Simulation summary

With HSE06 on r2SCAN+rVV10 geometries, we obtain for a free-standing (010) slab of nonpolar orthorhombic (Pbcn) Hf$_{0.5}$Zr$_{0.5}$O$_2$ with 6 cation layers (indexed with a = 4.9 Å, b = 5.7 Å, c = 5.2 Å, alternating Hf/Zr layers, coverage of 1 H$_2$O per 26 Å² surface cell on each side) (remark: not checked against measurements; it may have no barrier to the lower form; sensitive to the arrangement of H; only metastable) an absolute difference in E$_{vac}$ between the top and bottom surfaces of 0.52 eV.

Calculations on a free-standing (101) film of 8 cation layers cut from non-polar orthorhombic (Pbcn) HfO2 (indexed on a 4.9 × 5.7 × 5.2 Å cell, with 2 H2O taken up on each face per 41 Å² cell) with r2SCAN on r2SCAN+rVV10 geometries (remark: not checked against measurements; sensitive to the arrangement of H) yield an absolute difference in E$_{vac}$ between the top and bottom surfaces of 0.00 eV.